First-principles data

| Crystal | System | Theory | Remark | Result |
|---|---|---|---|---|
| adsorbed cobalt cluster of 4 atoms on single-layer MoTe2 | most stable flat-lying geometry | r²SCAN+rVV10 | the flat form isn't level | smallest Co-Co separation within the cluster 2.28 angstrom; minimum distance to surface Te atoms 2.42 angstrom; Bader net charge on the supported cluster (positive = electron-deficient) 0.40 e; total Hirshfeld spin moment of the cluster 7.9 μB; cluster–support adhesion energy, E_adh (gas-phase cluster fixed in the adsorbed geometry as reference, positive for binding) 2.97 eV |
| a 4-atom Co cluster on bare α-MoO3(010) | lowest heaped or upright form | r²SCAN+rVV10 | may include a change of the surface itself; an atom lies within the surface | smallest Co-Co separation within the cluster 2.36 angstrom; minimum distance to surface O atoms 1.84 angstrom; Bader net charge on the supported cluster (positive = electron-deficient) 3.48 e; total Hirshfeld spin moment of the cluster 6.6 μB; cluster–support adhesion energy, E_adh (gas-phase cluster fixed in the adsorbed geometry as reference, positive for binding) 9.14 eV |
| Co cluster of 5 atoms on β-Si3N4(10-10) carrying 4.5 NH2/nm² and 4.5 NH/nm² | lowest-energy 3D or upright configuration | r²SCAN+rVV10 | the program warned about an electronic state | smallest Co-Co separation within the cluster 2.25 angstrom; minimum distance to surface N atoms 2.06 angstrom; Bader net charge on the supported cluster (positive = electron-deficient) 0.04 e; total Hirshfeld spin moment of the cluster 10.7 μB; cluster–support adhesion energy, E_adh (gas-phase cluster fixed in the adsorbed geometry as reference, positive for binding) 3.67 eV |